Calculated properties

According to rev-vdW-DF2//r2SCAN+rVV10, the etch step (*O)3SiF + H2O(g) + H2O(g) → (*O)2SiF(OH) + *OH + H2O(g) (H2O breaking the Si-O back bond, with a second H2O as the proton's relay) on a-SiO2 (4.1 OH/nm²) (Si site with initial bond lengths Si-F 1.58 Å and Si-O 1.60, 1.61, 1.63 Å, breaking the 1.61 Å bond, 1.45 nm² cell) (remark: not checked against measurements; one patch of a glass that a learned potential made; one site of one small amorphous model; other bonds change too; the reference surface relaxed to a lower form; the surface is metastable, as it has a lower form) has a reaction energy ΔEr (free reactants → free products) of -1.28 eV, a relative energy of the adsorbed product state (separated reactants = 0) of -1.82 eV and a desorption energy E_des of the volatile product of 0.54 eV. At the ωB97M-V//r2SCAN+rVV10 level, the reaction O-H* + Sn(NMe2)4 → O-Sn(NMe2)3* + HNMe2 (first ligand exchange) on hydroxylated HfO2 (monoclinic) (-111), 2.3 terminal + 2.3 bridging OH/nm^2 (in-plane supercell area 1.31 nm²) (remark: r2SCAN+rVV10 missed its lab check on barriers) shows a transition-state energy relative to the adsorbed state of 0.14 eV, an ETS − E(separated reactants) of -2.26 eV, an activation energy of the reverse reaction starting from the adsorbed products of 0.91 eV and an Ea,overall incl. desorption (largest energy increase from any state to a later one) of 0.65 eV.